r2SCAN predicts that Sr$_2$SiO$_4$ (space group No. 11) has a mean electron mass of 0.46 electron masses.